manganese-containing Σ = 5 (001) twist boundary in face-centred cubic Ir, 1.35 solute atoms/nm² by RPBE (remark: the same calculation in r2SCAN missed its lab check; the functionals disagree on the sign) -> E_seg at the most stable site (reference: most stable site in bulk Ir, negative = bound) -0.09 eV